Computed values

* BiSbSeTe2 (Cm): r2SCANh theoretical largest gap near EF 0.615 eV, theoretical HOMO-LUMO gap 0.615 eV
* Cd2Zn2Te3Se (Fmm2): PBE formation energy -0.5 eV atom⁻¹
* ordered Cd0.5Hg0.5S0.5Se0.5 (P3m1): PBEsol cell length a 4.230 angstrom, lattice parameter c 6.929 angstrom
* diantimony tritelluride (R-3m), Li_i[0] defect, 35-atom cell, Sb-rich: PET-OMat-S+D3(BJ) (machine-learned potential) formation energy -1.1 eV
* wurtzite aluminium nitride (P6_3mc): HSE06@PBE theoretical lowest direct bandgap 5.536 eV; vs expt.: band gap 6.2 eV (2H, direct)
* ordered Ta0.5Nb0.5C (P-6m2), vanadium on the niobium site, 1 in 8: r2SCAN substitutional energy 0.3 eV
* SnSi5C6 (P3m1), N substituting for C (site 6 of 6), 1 in 24: PBEsol cell length a 3.148 angstrom, lattice parameter c 15.60 angstrom, doped-site bond distance d_avg, averaged over the 4 nearest neighbours 2.026 angstrom, change in average atomic volume -0.480 %
* CGe3 (R3m), v_Ge[0] defect (next to 1 C), 28-atom cell: r2SCAN greatest distance moved by any host atom 0.510 angstrom
* ordered Hf0.25Zr0.75O2 (Amm2), N_O defect (site 2 of 6), 6.25% N: PBEsol cell length a 3.621 angstrom, cell length b 7.169 angstrom, lattice parameter c 10.26 angstrom, doped-site bond distance d_avg, averaged over the 10 nearest neighbours 2.454 angstrom, change in average atomic volume 0.708 %
* Co3GePtSi3 (R3), Ga_Co defect, 8.33% Ga: PBE density of states within about 0.4 eV of the Fermi energy 0.458 states/eV per atom
* orthorhombic InS (Pnnm): HSE06@PBE theoretical band gap Eg 1.5 eV; vs expt.: band gap 2.07 eV (β, orthorhombic, indirect)
* SnBiSbS4, neutral S vacancy (next to 3 Bi) in a sheet, 28-atom cell: revTPSS electron affinity (EA) 5.0 eV
* Cu6NiPt (P4/mmm), Zn_Ni defect, 1 in 4: LDA density of states within about 0.4 eV of the Fermi energy 0.404 states/eV per atom
* ordered Ga0.25Al0.75P0.25As0.75 (R3m), Zn_Ga defect, 1 in 4: LDA (remark: doubtful: it includes the strain energy of another functional's geometry) substitutional energy 1.2 eV
* ordered Bi2Se1.5S1.5 (P2/m): PW91 hole conductivity effective mass (directional harmonic mean) 0.201 m0
* dinickel germanide (P6_3/mmc), (10-10) facet, 7.0 Å film: PBE density of states within about 0.2 eV of the Fermi energy 0.783 states/eV per atom